Au₄Ca₂MgSr [R-3m]
functional: PET-OMAD-S (machine-learned potential)
remark: without LO-TO splitting
highest-frequency Γ mode without LO–TO splitting: 236 cm^-1

Mo₂N₃Ta(10-10) surface [P-31m], 12.9 Å film
functional: HSEsol
calculated VBM–CBM gap: 0.0 eV

Au₂Nb [P6/mmm], W dopant on a Nb site, 1 in 9
functional: r2SCAN+rVV10
remark: doubtful
ΔE_sub: 2.1 eV

Al₂FeMnRh₄ [P4/mmm], Co dopant on a Mn site, 1 in 4
functional: LDA
remark: doubtful: it includes the strain energy of another functional's geometry
ΔE_sub: 0.7 eV

Mn3SnN [Cmcm]
functional: HSE06
remark: doubtful: it relaxed to a cell whose proportions differ from the given one's by over 8%
near-Fermi-level density of states (DOS, window half-width ≈ 0.4 eV): 0.194 states/eV per atom
spin polarisation near the Fermi level: 42.98 %
maximum local spin moment: 4.155 μB
experiment: Mn3SnN (T1 tetragonal (c/a > 1)): ordered moment 3.5 μB (for Mn, Mn(III) site, approximate, preliminary data, neutron diffraction)

Ir₂RhTe₆ [C2/m]
functional: HISS
near-Fermi-level density of states (DOS, window half-width ≈ 0.4 eV): 0.186 states/eV per atom

CoSc(110) surface [Pm-3m], 13.0 Å film
functional: WC
net spin moment: 0.2 μB per atom

Ta8Au [C2/m]
functional: HISS
calculated VBM–CBM gap: 0.0 eV

MAX-phase CGaTa₂, Y dopant on a Ta site, 1 in 16
functional: r²SCAN
a-axis lattice constant: 3.131 Å
lattice constant c: 13.62 Å
mean dopant–neighbour distance over the 3 closest atoms: 2.377 Å
lattice volume change on a per-atom basis: 2.031 %

Ba2AlTe4 [P21/m], neutral Te vacancy (site 3 of 3), 28-atom cell, from the pure elements
functional: HSE06
remark: doubtful: it includes the strain energy of another functional's geometry
defect formation energy: 0.6 eV

B₂Nb₃ [P4/mbm], Br dopant on a B site, 1 in 12
functional: r²SCAN
ΔE_sub: 4.2 eV

Ca₂Cu₃(10-10) surface [P-3m1], 10.6 Å film
functional: r2SCAN+rVV10
remark: doubtful
near-Fermi-level density of states (DOS, window half-width ≈ 0.2 eV): 0.600 states/eV per atom

C₅Ta₂VW₂(110) surface [I4/mmm], 6.5 Å film
functional: HSE06
remark: doubtful: it includes the strain energy of another functional's geometry
surface energy σ: 1.4 J/m2

SSc(10-10) surface [P6₃/mmc], 9.2 Å film
functional: PBEsol
workfunction: 3.7 eV

N₃ScY₂(010) surface [Immm], 9.5 Å film
functional: r2SCAN+SOC
surface energy σ: 1.1 J/m2

C₂GeNb₄Sb(11-20) surface [P-6m2], 8.2 Å film
functional: r²SCAN
near-Fermi-level density of states (DOS, window half-width ≈ 0.2 eV): 0.662 states/eV per atom

Nb₂RuTe₄, (110) slab, about 11 Å thick (on the ordered crystal's own axes), with Se for the outermost Te
functional: r²SCAN
workfunction: 4.8 eV

Na₂O₂Sr [P-3m1], La dopant on a Sr site, 1 in 6
functional: PBEsol+D3(BJ)
remark: doubtful
net spin magnetic moment per cell: 0.309 μB
maximum local spin moment: 0.005 μB

ordered AlP₀.₅As₀.₅ [P1], neutral missing P atom (site 3 of 4), 32-atom cell, from the pure elements
functional: HSE06
remark: doubtful: it includes the strain energy of another functional's geometry
defect formation energy: 4.4 eV

Ag₂Au₆Mn(100) surface [C2/m], 8.6 Å film
functional: r2SCAN+rVV10
near-Fermi-level density of states (DOS, window half-width ≈ 0.2 eV): 0.280 states/eV per atom
maximum local spin moment: 4.436 μB

Pt2GeBi [Pbcm]
functional: OFR2
remark: doubtful: it includes the strain energy of another functional's geometry
ΔH_f: -0.3 eV per atom

CuNiZr₄ [P4/mcc]
functional: PBEsol
ΔH_f: -0.2 eV per atom

Nb₂NiS₄Se₂ [C2/m]
functional: r2SCAN+D3(BJ)
a-axis lattice constant: 12.09 Å
lattice constant b: 3.313 Å
lattice constant c: 9.833 Å
mass density: 4.993 g/cm³
mean nearest-neighbour distance: 2.342 Å
conventional unit-cell parameter β: 116.4 °

ordered RbCl₀.₈I₀.₂(100) surface [C2/m], 6.8 Å film
functional: PET-OMat-S (machine-learned potential)
surface energy σ: 0.3 J/m2

MoO₄Zn [C2/c], nanosheet, 1 layer
functional: HISS
ionization potential: 9.5 eV

BiGaO₆Te [P312]
functional: PBEsol
orientationally averaged effective hole mass (harmonic average): 0.620 m₀
Hill shear modulus: 64.45 GPa
Young's modulus E in the Hill approximation: 168.2 GPa
c11: 263.4 GPa
c12: 124.8 GPa

Ca2CdAsBi [Cmc21]
functional: r²SCAN
orientationally averaged effective hole mass (harmonic average): 0.303 m₀

Cu₃Ti₅ [P4/mmm], neutral missing Cu atom (site 1 of 2), 32-atom cell, Cu-rich
functional: HSE06
remark: doubtful: it includes the strain energy of another functional's geometry
defect formation energy: 1.5 eV

B₄W [Immm]
functional: HSE06
polycrystalline transverse sound velocity: 5.539 km s⁻¹
Θ_D (elastic): 889.7 K

As₄BeSn₂Zn [I-42m], neutral missing Sn atom, 32-atom cell, from the pure elements
functional: HSE06
remark: doubtful: it includes the strain energy of another functional's geometry
defect formation energy: 4.5 eV

Na2NiVF7 [Imma], neutral F vacancy (next to 1 V), 44-atom cell, from the pure elements
functional: HSE06
remark: not the ground state; doubtful: it includes the strain energy of another functional's geometry
defect formation energy: 5.3 eV

Bi₂GeZr₆(10-10) surface [P-62m], 6.6 Å film
functional: LDA
remark: doubtful: it includes the strain energy of another functional's geometry
surface energy σ: 1.5 J/m2